DFT results

Bi5NbO8(AsO4)2 [P2]
functional: r2SCAN+rVV10
magnetic moment: 0.0 μB/atom